We ran DFT (r2SCAN) on the point defect V_N (q = 0) (next to 4 Hf, 1 Nb and 1 Zr) in Hf2ZrNbN4 (hafnium zirconium niobium nitride) (Cmmm) (32-atom cell) and found that its average outward movement of the atoms coordinating the defect site is -0.019 angstrom and its maximum host-atom displacement is 0.145 angstrom.
When the point defect V_Y (q = 0) in Y2ScAlN4 (yttrium scandium aluminum nitride) (R-3m) (32-atom cell) is calculated with DFT (PBE), the average outward movement of the atoms coordinating the defect site is 0.119 angstrom and the maximum host-atom displacement is 0.160 angstrom.
We ran DFT (PBEsol) on the point defect V_O (q = 0) (next to 2 Mg and 4 Zn) in MgZn3O4 (magnesium zinc oxide) (Pm-3m) (32-atom cell) and found that its average outward movement of the atoms coordinating the defect site is -0.056 angstrom and its maximum host-atom displacement is 0.131 angstrom.
We ran DFT (PBEsol) on the point defect V_Hg (q = 0) in HgSiN2 (R3m) (28-atom cell) and found that its average outward movement of the atoms coordinating the defect site is -0.131 angstrom and its maximum host-atom displacement is 0.267 angstrom.